DD-RSH-CAM predicts that chalcopyrite CuGaTe2 (space group I-42d) has a computed band gap of 1.46 eV. Experimentally, CuGaTe2 (I-42d) has a band gap of 1.23 eV (chalcopyrite). r²SCAN predicts that ZrCuPdAu (space group Pmmm) has a computed band gap of 0.00 eV. evGW0@r2SCAN predicts that AlGa3SnAs2Se (space group Cm) has a computed band gap of 1.28 eV. HSE06 gives CaAu2GaGe (space group I4mm) (same cell size and shape as CaRh2GaGe) a computed band gap of 0.00 eV. GGA-PBEsol gives Ga2Hf2O7 (space group C2/m) a computed band gap of 2.52 eV. HISS gives CaCd2ZnTe4 (space group R3m) a computed band gap of 1.95 eV. GGA-PBEsol gives PdAuAgCu (space group P4mm) a computed band gap of 0.00 eV. r²SCAN gives HfTiGe (space group Ima2) a computed band gap of 0.00 eV. revPBE0 predicts that ordered Hg0.25Zn0.75S0.25Te0.75 (space group P3m1) has a computed band gap of 1.24 eV. HSE06 gives Rb2CdO2 (space group I4/mmm) a computed band gap of 2.92 eV. HSE06+D3(BJ) predicts that Zr3S5Se (space group Cm) has a computed band gap of 1.20 eV. HSEsol gives Sr2As (space group I4/mmm) a computed band gap of 0.00 eV.